Calculated properties

crystal & space group & system & functional & remark & electron effective mass m* [m0] \\
\hline
Si2GeO6 & C2 & -1% biaxial strain in the (001) plane & DFT-PBE & - & 0.53 \\
tetragonal ordered CsBr$_{0.5}$I$_{0.5}$ & P4/mmm & - & DFT-PBEsol & - & 0.36 \\
monoclinic In$_{4}$AlGaSe$_{3}$S$_{3}$ & Cm & (001) in-plane biaxial strain of +2% & PBE+D3(BJ) & doubtful & 0.23 \\
tetragonal ZrOS & - & - & PW91 & - & 0.42 \\